DFT results

| crystal | space group | method | remark | total energy with respect to the NaCl-type structure [meV atom⁻¹] |
|---|---|---|---|---|
| AlN | - | PET-MAD-S 1.6 (machine-learned potential) | - | -157.6 |
| hexagonal NY | P6₃/mmc, no. 194 | WC | - | 133.9 |
| cubic GeSe | F4̄3m, no. 216 | PET-OMAD-S (machine-learned potential) | doubtful: it includes the strain energy of another functional's geometry | 316.1 |
| CdTe | P63/mmc | r2SCAN+D4 | doubtful: it includes the strain energy of another functional's geometry | 4.91 |